Formula; System; Theory; Remark; Result
gas-phase ligand-exchange intermediate for NbBr5 + Al(N(CH3)2)3 → Nb(N(CH3)2)Br4 + Al(N(CH3)2)2Br; spin singlet, original and newly formed bonds coexisting; ωB97X-D3(BJ); -; "entropy difference ΔS vs. free reactants (298 K, 1 bar) -202.5 J/(mol K); sum of Hirshfeld charges on the atoms of the first reactant 0.12 e"
non-crystalline In–Ga–Zn oxide with [In]:[Ga]:[Zn] = 1:4:1; "O atom (neighbours Ga at 1.86 Å (which has 4 O), Ga at 1.90 Å (4 O), Ga at 2.03 Å (5 O); 2.52 Å from the defect) at an O vacancy (charge +2; the missing O was bonded to 1 In and 2 Ga; nearest metals Ga at 2.6 Å, In at 2.6 Å, Ga at 2.8 Å, Ga at 3.0 Å and Ga at 3.2 Å)"; r²SCAN ΔSCF; "not checked against measurements; a learned potential made the glass; without the cell's charged background, about 0.2 eV higher per unit of positive charge"; XPS chemical shift ΔEb of the O 1s level relative to its mean in the defect-free film 0.53 eV
amorphous In-Zn oxide (In:Zn = 1:3); "Zn atom (with a share of the trapped electrons; neighbours O at 1.98, 2.03 and 2.08 Å; nearest metal Zn at 2.49 Å; 2.49 Å from the defect) at interstitial H (charge -1; as a hydroxyl; nearest metals Zn at 2.2 Å, Zn at 2.4 Å, Zn at 2.5 Å, Zn at 2.5 Å and Zn at 2.6 Å)"; LAK on r²SCAN geometries; "such values missed their lab check; a learned potential made the glass; it may ionize in a larger cell; metals trap two of the electrons, and in HSE06 such forms are almost never as stable as charge +1"; "QCC C_Q for Zn-67 32.2 MHz; quadrupole asymmetry parameter η 0.27"
AlN; Ge(Al)–V(N) center, net charge -3, electron spin 1/2, roughly Cs local symmetry; r²SCAN on HSE06 geometries; -; "combined contribution of all aluminum atoms to the net spin magnetisation 0.26 electrons; combined contribution of all germanium atoms to the net spin magnetisation 0.38 electrons; combined contribution of all nitrogen atoms to the net spin magnetisation 0.36 electrons"